First-principles data

When SnBa$_4$GeSeS$_7$ [P1] is calculated with HISS, the calculated VBM–CBM gap is 3.76 eV.

We ran GW (G0W0@HSE06) on CdAlInGeSbAs3 [P1] and found that its calculated VBM–CBM gap is 1.01 eV.

We ran hybrid DFT (HSE06) on Al$_3$GaYN$_5$ [Imm2] ((100) plane strained biaxially by +0.5%) and found that its calculated VBM–CBM gap is 3.19 eV.

When hexagonal WN [P$\bar{6}$m2] (+1.8% shear deformation between [1$\bar{1}$00] and [11$\bar{2}$0]) is calculated with DFT (r2SCAN), the calculated VBM–CBM gap is 0.00 eV.

We ran GFN1-xTB (tight binding) on GeSi3 [P2/m] (-1.5% biaxial strain in the (010) plane) (remark: doubtful: the gap is so narrow that the bands may be crossed or inverted) and found that its calculated VBM–CBM gap is 0.13 eV.

We ran hybrid DFT (HSE06) on Pd$_2$BaP$_4$ [I4/mmm] and found that its calculated VBM–CBM gap is 0.00 eV.

We ran hybrid DFT (HSE06) on LaAuGa6 [P4/mmm] and found that its calculated VBM–CBM gap is 0.00 eV.

We ran BLYP on NbTaAg$_6$S$_8$ [P$\bar{4}$m2] and found that its calculated VBM–CBM gap is 1.62 eV.

When AlNiCo$_2$Ti$_2$ [P2/m] is calculated with SG4, the calculated VBM–CBM gap is 0.00 eV.

We ran DFT (r2SCAN) on Sn2CuO2Cl2 [C2/m] (remark: doubtful: the gap is so narrow that the bands may be crossed or inverted) and found that its calculated VBM–CBM gap is 0.11 eV.

We ran SCAN0 on Ag2ScInS4 [I-4] and found that its calculated VBM–CBM gap is 3.58 eV.

When InLiSSe [I2$_1$2$_1$2$_1$] is calculated with DFT (r2SCAN), the calculated VBM–CBM gap is 2.40 eV.

When Co3N [P6322] (-2.25% biaxial strain in the (11-20) plane, other dimensions held) is calculated with DFT (PBEsol), the calculated VBM–CBM gap is 0.00 eV.

We ran DFT (PBEsol) on TlPS$_2$Se$_2$ [P1] and found that its calculated VBM–CBM gap is 0.90 eV.

When Zn$_3$MgSe$_2$Te$_2$ [P3m1] (6 GPa) is calculated with hybrid DFT (HSE06), the calculated VBM–CBM gap is 1.93 eV.

When HgZn2SeTe2 [P3m1] is calculated with WC, the calculated VBM–CBM gap is 0.00 eV.

Experiment gives unstrained Ni2B (I4/mcm) a band gap of 0 eV (metallic, no gap). We ran OFR2 on Ni$_2$B [I4/mcm] (uniaxial [001] strain of -1.2%) and found that its calculated VBM–CBM gap is 0.00 eV.

We ran MGGAC on Ga4GeSb2Se [I-42m] and found that its calculated VBM–CBM gap is 1.02 eV.

When AlGa$_3$BSb$_5$ [Imm2] is calculated with hybrid DFT (HSE06), the calculated VBM–CBM gap is 0.57 eV.

When VW$_2$Ta$_3$ [P4/mmm] is calculated with hybrid DFT (HSE06), the calculated VBM–CBM gap is 0.00 eV.

We ran HISS on Cd6HfO8 [Fm-3m] (on the lattice of Ca6HfO8) and found that its calculated VBM–CBM gap is 2.31 eV.

As measured, AlCuSe2 (chalcopyrite, I-42d) has a band gap of 2.7 eV (direct). When AlCuSe$_2$ [P3m1] is calculated with HSEsol, the calculated VBM–CBM gap is 0.20 eV.

We ran hybrid DFT (HSE06) on GeSi$_2$ [I4$_1$/amd] (ε$_{biax}$ = +2.4% in the (001) plane, all other strains zero) and found that its calculated VBM–CBM gap is 0.88 eV.

When Pb$_2$CuAs$_3$ [Cc] is calculated with hybrid DFT (HSE06), the calculated VBM–CBM gap is 0.00 eV.